Simulation summary

With r²SCAN+rVV10, we obtain for norsethite BaMg(CO₃)₂ in No. 167 a dominant Raman peak position (shifts > 50 cm⁻¹) of 124 1/cm, a scattering efficiency S of the strongest band at Raman shifts above 50 cm⁻¹ of 86.7 10⁻⁹ per cm and steradian, a differential Raman cross-section per unit volume summed over all non-LO lines above 50 cm⁻¹ of 160.7 10⁻⁹ per cm and steradian, a Raman peak area ratio A_strongest/A_total for non-LO modes above 50 cm⁻¹ of 54 % and a highest zone-centre vibrational wavenumber excluding the longitudinal-optical (LO) shift of 1478 1/cm.
With r²SCAN+rVV10, we obtain for ThNI in No. 129 a dominant Raman peak position (shifts > 50 cm⁻¹) of 93 1/cm, a scattering efficiency S of the strongest band at Raman shifts above 50 cm⁻¹ of 759.4 10⁻⁹ per cm and steradian, a differential Raman cross-section per unit volume summed over all non-LO lines above 50 cm⁻¹ of 1275.2 10⁻⁹ per cm and steradian, a Raman peak area ratio A_strongest/A_total for non-LO modes above 50 cm⁻¹ of 60 % and a highest zone-centre vibrational wavenumber excluding the longitudinal-optical (LO) shift of 571 1/cm.
With r²SCAN, we obtain for NaTlO2 in R-3m a dominant Raman peak position (shifts > 50 cm⁻¹) of 223 1/cm, a scattering efficiency S of the strongest band at Raman shifts above 50 cm⁻¹ of 1080.6 10⁻⁹ per cm and steradian, a differential Raman cross-section per unit volume summed over all non-LO lines above 50 cm⁻¹ of 1947.0 10⁻⁹ per cm and steradian, a Raman peak area ratio A_strongest/A_total for non-LO modes above 50 cm⁻¹ of 55 % and a highest zone-centre vibrational wavenumber excluding the longitudinal-optical (LO) shift of 436 1/cm.